compound	space group	theory	remark	result
IrNiPt6Si8	Cm, #8	DFT-r2SCAN	-	average DOS within approximately ±0.4 eV of the Fermi level 0.233 states/eV per atom; excess enthalpy over a mechanical mixture of Cm Pt3NiSi4 and Cm Pt3IrSi4 -0.462 meV atom⁻¹
TaTiSi4	Amm2, #38	DFT-PBEsol	-	average DOS within approximately ±0.4 eV of the Fermi level 0.416 states/eV per atom
Bi2PbSnFe12	P-6m2, #187	DFT-PBE	doubtful: it includes the strain energy of another functional's geometry	enthalpy of formation 0.25 eV per atom
NiCo2Pt4Fe	P-4m2, #115	EAM (force field)	-	excess enthalpy over a mechanical mixture of P-4m2 FePt4Ni3 and P-4m2 FePt4Co3 -0.867 meV atom⁻¹